Computed values

adsorbate-free Ge(100) with buckled Ge-Ge dimers in a p(2×2) arrangement, C atom (bonded to O and Co; one of 2 alike) of intact adsorbed CoCp(CO)2, coverage 0.78 per nm²; PBEsol ΔSCF on r²SCAN+rVV10 geometries (remark: its lab check passed, but had no case like this; less sure, as electrons probably drifted into a level that the hole pulls down); EB(C 1s) (adsorbate-free surface E_vac = 0, calibrated to one experimental line) 292.48 eV
bare monoclinic HfO2(-111), C atom (in C9H21O3Ti; bonded to 3 H and C; one of 6 alike) of the adsorbed product of the step Ti(OiPr)4 → Ti(OiPr)3* + OiPr*, coverage 0.76 per nm²; PBEsol ΔSCF on r²SCAN+rVV10 geometries (remark: its lab check passed, but had no case like this; the product may have lower forms); EB(C 1s) (adsorbate-free surface E_vac = 0, calibrated to one experimental line) 290.17 eV
bare Ti(0001), C atom (in C6H12NSi2; bonded to H and Si, and to 3 Ti of the surface; one of 3 alike) of reacted SiMe3(NHSiMe3) (split into C6H12NSi2 (on Ti) and 7 × H (on Ti)), coverage 0.84 per nm²; RPBE ΔSCF on r²SCAN+rVV10 geometries (remark: its lab check passed, but had no case like this; other products may be lower); C 1s core-level binding energy relative to EF (calibrated against one experimental peak) 282.38 eV
(0001)-oriented wurtzite-phase ZnO, surface-hydroxylated to 5.6 bridging OH groups/nm², C atom (bonded to 2 H, C and Zn, and to Zn of the surface) of intact adsorbed ZnEt2, coverage 0.92 per nm²; PBEsol ΔSCF on r²SCAN+rVV10 geometries (remark: its lab check passed, but had no case like this; the slab has an unscreened polarization field; the slab's own field lowers the top's lines by roughly 0.2 eV against the substrate's; at best metastable, as a reacted form is lower; a bond of the surface opens); EB(C 1s) (adsorbate-free surface E_vac = 0, calibrated to one experimental line) 287.76 eV